Computed values

| crystal | symmetry | functional | result |
|---|---|---|---|
| monoclinic Ge3S2BrCl | Cm | DFT (LDA) | direction-averaged hole mass mh (harmonic mean) 0.233 m₀ |
| K2Sb2SSe3 | P1 | DFT (LDA) | direction-averaged hole mass mh (harmonic mean) 0.818 m₀; Hill-averaged shear modulus GH 9.99 GPa; VRH Young's modulus 25.76 GPa; polycrystalline Poisson's ratio ν (Hill average) 0.290; longitudinal sound velocity vl (polycrystalline) 2.847 km s⁻¹; transverse sound velocity vt of the polycrystalline aggregate 1.549 km s⁻¹ |